DFT results

| Crystal | Theory | Remark | Result |
|---|---|---|---|
| a-Si–Al–O–N (36 at.% Si, 2.7 at.% Al, 31.9 at.% O and 29.4 at.% N) | r2SCAN+rVV10 | a learned potential made the glass | mean Born charge (Al) 2.75 e; mean Born charge (N) -2.18 e; mean Born charge (O) -1.84 e; mean Born charge (Si) 3.21 e |
| a-Ti–Ge–Nb–O (19.8 at.% Ti, 7.1 at.% Ge, 5.5 at.% Nb and 67.6 at.% O) | r2SCAN+rVV10 | a learned potential made the glass | harmonic heat capacity (500 K) 0.710 J/(g K); harmonic heat capacity (600 K) 0.738 J/(g K) |
| a-La–Ti–Si–O (22.2 at.% La, 13 at.% Ti, 1.9 at.% Si and 63 at.% O) | r2SCAN+rVV10 | a learned potential made the glass | Cahill-Pohl minimum thermal conductivity at 300 K 0.83 W/(m K); Cahill-Pohl minimum thermal conductivity at high temperature 0.92 W/(m K); longitudinal speed of sound 4.91 km/s; transverse speed of sound 2.44 km/s |
| amorphous Sb16Te84 | r2SCAN+rVV10 | a learned potential made the glass | density 5.83 g/cm³ |
| a-Sn–In–Ga–O (14.1 at.% Sn, 13 at.% In, 10 at.% Ga and 62.8 at.% O) | r2SCAN+rVV10 | a learned potential made the glass | electronic dielectric constant 4.21; static dielectric constant 15.2 |
| a-GeSbTeSe (atomic ratio Ge:Sb:Te:Se = 39:28:13:20) | r2SCAN+rVV10 | a learned potential made the glass | density 5.387 g/cm³; Young's modulus 32.944 GPa; mean coordination 3.120; mean bond length 2.631 Å; formation energy 0.025 eV/atom |
| amorphous Al47Hf20Zr19Si14 oxide | r2SCAN+rVV10 | a learned potential made the glass; this method failed its lab check; its conductivities tend to be low | Allen-Feldman thermal conductivity (600 K) 1.13 W/(m K) |
| a-Si–K–Mg–O (28.5 at.% Si, 5.2 at.% K, 3.3 at.% Mg and 63 at.% O) | r2SCAN+rVV10 | a learned potential made the glass; the cells have voids | harmonic heat capacity (500 K) 0.954 J/(g K); harmonic heat capacity (600 K) 1.01 J/(g K) |
| a-GeAsSe (atomic ratio Ge:As:Se = 9:48:43) | hybrid DFT (HSE06) | a learned potential made the glass | computed gap without tail states 2.104 eV |
| a-Hf–La–O–N (19.1 at.% Hf, 18.4 at.% La, 55.6 at.% O and 6.9 at.% N) | r2SCAN+rVV10 | a learned potential made the glass | density 7.769 g/cm³; Young's modulus 103.436 GPa; mean coordination of the cations 6.336; mean bond length 2.314 Å; formation energy -3.504 eV/atom |
| a-Zr–Sr–O (23.1 at.% Zr, 15.4 at.% Sr and 61.5 at.% O) | r2SCAN+rVV10 | a learned potential made the glass | harmonic heat capacity (500 K) 0.513 J/(g K); harmonic heat capacity (600 K) 0.527 J/(g K) |
| a-GeTeSeS (atomic ratio Ge:Te:Se:S = 22:5:66:7) | r2SCAN+rVV10 | a learned potential made the glass | harmonic heat capacity (500 K) 0.318 J/(g K); harmonic heat capacity (600 K) 0.320 J/(g K) |